{"formula": "zinc-blende GaP", "sg": "F-43m", "case": "Mg on Ga's site next to a vacancy of P, charge +1, spin 1/2, about C3v symmetry, nucleus: P with 4 Ga at 2.32 to 2.39 Å, 2.32 Å from the atom with the most spin, mean of 3 alike", "xc": "PBEsol on HSE06 geometries", "remark": "this charge is never the stable one; the isotropic part lacks core polarization; in a test radical the isotropic part was over 25% off the all-electron value", "³¹P isotropic hyperfine interaction a_iso [MHz]": 1.37, "b(³¹P) (A∥ = a + 2b) [MHz]": 6.19}
{"formula": "InP", "case": "N–O complex (N_P–O_P), charge 0, spin 1/2, about Cs symmetry, nucleus: P with 4 In at 2.55 to 2.63 Å, 2.63 Å from the atom with the most spin, mean of 2 alike", "xc": "r2SCAN on HSE06 geometries", "remark": "the isotropic part lacks core polarization", "³¹P isotropic hyperfine interaction a_iso [MHz]": 169, "b(³¹P) (A∥ = a + 2b) [MHz]": 20.8}